First-principles data

Q: What does DFT (r2SCAN) give for Nb2Ru3Al [P4/mmm]?
A: The average DOS within approximately ±0.4 eV of the Fermi level is 0.762 states/eV per atom.

Task: estimate the r2SCAN+rVV10 result for a C dopant on a N site (CN) (site 1 of 3) in Al5BN3As3 [P3m1] (1 in every 12 substituted).
Answer: average DOS within approximately ±0.4 eV of the Fermi level 0.067 states/eV per atom

Q: What does hybrid DFT (HSE06) give for a Li dopant on a Ge site (LiGe) in WGe2 (tungsten digermanide) [I4/mmm] (1 in every 18 substituted)?
A: The average DOS within approximately ±0.4 eV of the Fermi level is 0.261 states/eV per atom.

Task: estimate the DFT (LDA) result for TaNi2Si2 [Fmmm].
Answer: average DOS within approximately ±0.4 eV of the Fermi level 0.498 states/eV per atom

Q: What does r2SCAN+SOC give for an Au dopant on a Ga site (AuGa) in LaCu2GaGe [I4mm] (1 in every 5 substituted)?
A: The average DOS within approximately ±0.4 eV of the Fermi level is 0.396 states/eV per atom.

Task: estimate the rev-vdW-DF2 result for TaMo2CN2 [P-6m2].
Answer: average DOS within approximately ±0.4 eV of the Fermi level 0.312 states/eV per atom

Q: What does OFR2 give for a neutral Mg vacancy in Ca2Mg6Y [P6/mmm] (27-atom cell)?
A: The average DOS within approximately ±0.4 eV of the Fermi level is 0.847 states/eV per atom.

Task: estimate the DFT-PBEsol result for Zr6CoSi2 [P31m].
Answer: average DOS within approximately ±0.4 eV of the Fermi level 0.994 states/eV per atom